Hg₃ZnS₂Se₂ (Cmm2), neutral mercury-on-zinc antisite (Hg_Zn), periodic cell with 32 atoms
functional: HSE06
computed largest eigenvalue gap in the neighborhood of the Fermi level: 0.523 eV
computed energy gap between occupied and unoccupied states: 0.523 eV

Ti₃Cu₂Al₄ (C2/m)
functional: BEEF-vdW
remark: doubtful: it includes the strain energy of another functional's geometry
E_f: -0.33 eV atom⁻¹